DFT results

Si: silicon with 2 Si and 1 Sn added, structure f75da2
functional: PBEsol
energy from the start: -0.17 eV

HfO2: monoclinic HfO2 with 1 Al added, and 1 Hf and 2 O removed, in charge state +1, structure 4dd8bb
functional: PBEsol
energy from the start: -0.13 eV